Simulation summary

compound & symmetry & system & method & remark & shortest interatomic distance [Å] \\
\hline
bunsenite (NiO) & - & (110) face, 4.5 Å film & DFT-PBE & not the ground state & 1.940 \\
In$_2$Si$_2$O$_7$ & No. 12 & - & DFT (LDA) & - & 1.608 \\
NbAs$_2$ & No. 12 & - & DFT-PBEsol & - & 2.452 \\
Te5Se & C2 & - & DFT-PBE & - & 2.667 \\
Ti$_5$C$_2$N$_3$ & No. 12 & - & DFT-PBEsol & - & 2.098 \\
In & No. 194 & (0001) face, 13.6 Å film & DFT-PBEsol & doubtful & 3.271 \\
HfNbNO3 & P21 & - & DFT-r2SCAN & - & 1.938 \\
Nb$_2$W$_3$Mo$_2$ & No. 12 & - & DFT (LDA) & - & 2.706 \\
BiSbTe$_4$ & No. 12 & - & DFT-PBEsol & - & 3.044 \\
GaAlN$_2$ & No. 8 & - & DFT-PBE & - & 1.898 \\
TaGaAs & No. 5 & - & DFT-PBEsol & - & 2.573 \\
cubic K$_3$Sb & - & (110) face, 17.4 Å film & DFT (LDA) & doubtful: the cells may differ in a second way, such as a distortion that only some of them made, so their differences needn't come from the stated change & 3.345 \\
NaScZn4N4 & P2/m & - & DFT-PBEsol & - & 1.960 \\
Ba$_2$LaNbO$_6$ & No. 12 & - & DFT-PBEsol & - & 1.997 \\
Y$_2$Sc$_2$InN$_5$ & No. 12 & - & DFT-PBEsol & - & 2.198 \\
monoclinic CoGe & - & - & DFT-PBE & - & 2.375 \\